DFT results

Sn2Pb3Se3S2 in Cm; PBEsol; energy of mixing from Pb3Sn2S5 and Pb3Sn2Se5 in the C2/m structure 5.371 meV/atom